According to DFT (r2SCAN), V$_6$Mo$_5$Ge in No. 71 has an Im ε$_{inter}$ at ħω = 3 eV of 25 and an Im ε$_{inter}$ at ħω = 5 eV of 15. According to DFT (r2SCAN), ScWFe$_4$ in No. 216 has an Im ε$_{inter}$ at ħω = 0.5 eV of 46, an Im ε$_{inter}$ at ħω = 0.75 eV of 25, an Im ε$_{inter}$ at ħω = 1 eV of 30, an Im ε$_{inter}$ at ħω = 1.25 eV of 35, an Im ε$_{inter}$ at ħω = 1.5 eV of 44 and an Im ε$_{inter}$ at ħω = 2 eV of 35. At the DFT (r2SCAN) level, BaIr$_2$Al$_2$ in No. 129 shows an Im ε$_{inter}$ at ħω = 0.5 eV of 30, an Im ε$_{inter}$ at ħω = 0.75 eV of 28, an Im ε$_{inter}$ at ħω = 1 eV of 27, an Im ε$_{inter}$ at ħω = 1.25 eV of 22, an Im ε$_{inter}$ at ħω = 1.5 eV of 25 and an Im ε$_{inter}$ at ħω = 2 eV of 21. According to r²SCAN+U+rVV10, Sr2MnO3Br in P4/nmm has an Im ε$_{inter}$ at ħω = 0.5 eV of 3.6, an Im ε$_{inter}$ at ħω = 0.75 eV of 2.0, an Im ε$_{inter}$ at ħω = 1 eV of 2.0, an Im ε$_{inter}$ at ħω = 1.25 eV of 2.2, an Im ε$_{inter}$ at ħω = 1.5 eV of 1.0 and an Im ε$_{inter}$ at ħω = 2 eV of 0.91. According to DFT (r2SCAN), Ta4InC2S in P-6m2 has an Im ε$_{inter}$ at ħω = 3 eV of 13 and an Im ε$_{inter}$ at ħω = 5 eV of 11. At the DFT (r2SCAN) level, CaLaAu$_2$Zn$_2$ in No. 164 shows an Im ε$_{inter}$ at ħω = 3 eV of 6.6 and an Im ε$_{inter}$ at ħω = 5 eV of 7.3. According to DFT (r2SCAN), TiTa$_5$ in No. 11 has an Im ε$_{inter}$ at ħω = 0.5 eV of 137, an Im ε$_{inter}$ at ħω = 0.75 eV of 38, an Im ε$_{inter}$ at ħω = 1 eV of 19, an Im ε$_{inter}$ at ħω = 1.25 eV of 13, an Im ε$_{inter}$ at ħω = 1.5 eV of 9.5 and an Im ε$_{inter}$ at ħω = 2 eV of 6.4. According to DFT (r2SCAN), HfRh$_5$As in No. 123 has an Im ε$_{inter}$ at ħω = 0.5 eV of 58, an Im ε$_{inter}$ at ħω = 0.75 eV of 44, an Im ε$_{inter}$ at ħω = 1 eV of 39, an Im ε$_{inter}$ at ħω = 1.25 eV of 31, an Im ε$_{inter}$ at ħω = 1.5 eV of 21 and an Im ε$_{inter}$ at ħω = 2 eV of 22. At the DFT (r2SCAN) level, V$_4$FeRh in No. 123 shows an Im ε$_{inter}$ at ħω = 3 eV of 22 and an Im ε$_{inter}$ at ħω = 5 eV of 10. According to DFT (r2SCAN), TiTa$_4$Ir$_5$ in No. 123 has an Im ε$_{inter}$ at ħω = 3 eV of 27 and an Im ε$_{inter}$ at ħω = 5 eV of 15. At the DFT (r2SCAN) level, Sr$_3$Zn$_2$Ga$_4$ in No. 12 shows an Im ε$_{inter}$ at ħω = 3 eV of 8.9 and an Im ε$_{inter}$ at ħω = 5 eV of 5.6. At the DFT (r2SCAN) level, Ti2Nb6Rh in C2/m shows an Im ε$_{inter}$ at ħω = 0.5 eV of 153, an Im ε$_{inter}$ at ħω = 0.75 eV of 81, an Im ε$_{inter}$ at ħω = 1 eV of 57, an Im ε$_{inter}$ at ħω = 1.25 eV of 45, an Im ε$_{inter}$ at ħω = 1.5 eV of 38 and an Im ε$_{inter}$ at ħω = 2 eV of 29. According to DFT (r2SCAN), YRh$_4$Zn$_3$ in No. 123 has an Im ε$_{inter}$ at ħω = 3 eV of 14 and an Im ε$_{inter}$ at ħω = 5 eV of 7.0. According to DFT (r2SCAN), YNi$_4$P$_3$ in No. 123 has an Im ε$_{inter}$ at ħω = 3 eV of 12 and an Im ε$_{inter}$ at ħω = 5 eV of 8.9. At the DFT (r2SCAN) level, Sr$_2$Cu$_6$ZnAl in No. 12 shows an Im ε$_{inter}$ at ħω = 3 eV of 5.9 and an Im ε$_{inter}$ at ħω = 5 eV of 4.0. At the DFT (r2SCAN) level, LaScAgGa in No. 216 shows an Im ε$_{inter}$ at ħω = 0.5 eV of 29, an Im ε$_{inter}$ at ħω = 0.75 eV of 65, an Im ε$_{inter}$ at ħω = 1 eV of 32, an Im ε$_{inter}$ at ħω = 1.25 eV of 27, an Im ε$_{inter}$ at ħω = 1.5 eV of 22 and an Im ε$_{inter}$ at ħω = 2 eV of 13. At the DFT (r2SCAN) level, Nb2VW3Mo6 in Immm shows an Im ε$_{inter}$ at ħω = 3 eV of 21 and an Im ε$_{inter}$ at ħω = 5 eV of 22. According to r²SCAN+U, Ba$_3$Mn$_2$ScO$_9$ in No. 164 has an Im ε$_{inter}$ at ħω = 3 eV of 1.8 and an Im ε$_{inter}$ at ħω = 5 eV of 3.4. According to DFT (r2SCAN), ScPtGaGe in No. 36 has an Im ε$_{inter}$ at ħω = 3 eV of 16 and an Im ε$_{inter}$ at ħω = 5 eV of 9.6. At the DFT (r2SCAN) level, NiPt in No. 139 shows an Im ε$_{inter}$ at ħω = 0.5 eV of 138, an Im ε$_{inter}$ at ħω = 0.75 eV of 75, an Im ε$_{inter}$ at ħω = 1 eV of 48, an Im ε$_{inter}$ at ħω = 1.25 eV of 38, an Im ε$_{inter}$ at ħω = 1.5 eV of 33 and an Im ε$_{inter}$ at ħω = 2 eV of 20. According to DFT (r2SCAN), Sr$_2$Pt$_4$AgSn$_3$ in No. 115 has an Im ε$_{inter}$ at ħω = 0.5 eV of 71, an Im ε$_{inter}$ at ħω = 0.75 eV of 40, an Im ε$_{inter}$ at ħω = 1 eV of 26, an Im ε$_{inter}$ at ħω = 1.25 eV of 19, an Im ε$_{inter}$ at ħω = 1.5 eV of 19 and an Im ε$_{inter}$ at ħω = 2 eV of 9.7. At the r²SCAN+rVV10 level, NaHgSb in No. 186 shows an Im ε$_{inter}$ at ħω = 3 eV of 14 and an Im ε$_{inter}$ at ħω = 5 eV of 6.7. According to DFT (r2SCAN), Hf$_2$ZrInB in No. 123 has an Im ε$_{inter}$ at ħω = 3 eV of 27 and an Im ε$_{inter}$ at ħω = 5 eV of 7.9. At the DFT (r2SCAN) level, Lu$_3$C$_2$H in No. 71 shows an Im ε$_{inter}$ at ħω = 0.5 eV of 13, an Im ε$_{inter}$ at ħω = 0.75 eV of 9.5, an Im ε$_{inter}$ at ħω = 1 eV of 8.9, an Im ε$_{inter}$ at ħω = 1.25 eV of 8.9, an Im ε$_{inter}$ at ħω = 1.5 eV of 8.9 and an Im ε$_{inter}$ at ħω = 2 eV of 8.7. According to DFT (r2SCAN), CsCl-type CaPd in No. 221 has an Im ε$_{inter}$ at ħω = 0.5 eV of 29, an Im ε$_{inter}$ at ħω = 0.75 eV of 44, an Im ε$_{inter}$ at ħω = 1 eV of 64, an Im ε$_{inter}$ at ħω = 1.25 eV of 31, an Im ε$_{inter}$ at ħω = 1.5 eV of 14 and an Im ε$_{inter}$ at ħω = 2 eV of 6.7. According to r²SCAN+U, YbVO$_3$ in No. 2 has an Im ε$_{inter}$ at ħω = 3 eV of 0.92 and an Im ε$_{inter}$ at ħω = 5 eV of 2.5. According to DFT (r2SCAN), Sc$_4$Ni$_2$RhGa in No. 166 has an Im ε$_{inter}$ at ħω = 3 eV of 11 and an Im ε$_{inter}$ at ħω = 5 eV of 10. At the DFT (r2SCAN) level, SrCu$_6$Sn$_6$ in No. 71 shows an Im ε$_{inter}$ at ħω = 0.5 eV of 142, an Im ε$_{inter}$ at ħω = 0.75 eV of 76, an Im ε$_{inter}$ at ħω = 1 eV of 49, an Im ε$_{inter}$ at ħω = 1.25 eV of 46, an Im ε$_{inter}$ at ħω = 1.5 eV of 37 and an Im ε$_{inter}$ at ħω = 2 eV of 27. According to DFT (r2SCAN), Pd$_3$Pt$_2$Cu$_4$ in No. 12 has an Im ε$_{inter}$ at ħω = 0.5 eV of 80, an Im ε$_{inter}$ at ħω = 0.75 eV of 58, an Im ε$_{inter}$ at ħω = 1 eV of 44, an Im ε$_{inter}$ at ħω = 1.25 eV of 39, an Im ε$_{inter}$ at ħω = 1.5 eV of 29 and an Im ε$_{inter}$ at ħω = 2 eV of 20. According to DFT (r2SCAN), V$_2$RhC in No. 166 has an Im ε$_{inter}$ at ħω = 3 eV of 19 and an Im ε$_{inter}$ at ħω = 5 eV of 13. At the r²SCAN+rVV10 level, Tl$_3$Au$_2$Br$_7$ in No. 139 shows an Im ε$_{inter}$ at ħω = 0.5 eV of 6.2, an Im ε$_{inter}$ at ħω = 0.75 eV of 5.3, an Im ε$_{inter}$ at ħω = 1 eV of 7.3, an Im ε$_{inter}$ at ħω = 1.25 eV of 9.5, an Im ε$_{inter}$ at ħω = 1.5 eV of 5.8 and an Im ε$_{inter}$ at ħω = 2 eV of 0.81. At the DFT (r2SCAN) level, Mg$_4$In$_2$Sn$_3$ in No. 2 shows an Im ε$_{inter}$ at ħω = 3 eV of 8.7 and an Im ε$_{inter}$ at ħω = 5 eV of 1.7.